crystal; functional; shortest C-Ir distance (adsorbate C, surface Ir) [Å]; max. C-C bond length (adsorbate) [Å]; r_max(C–H), adsorbate-internal bonds [Å]
CHCHCHCHC adsorbed on Ir(111); rev-vdW-DF2; 2.00; 1.48; 1.10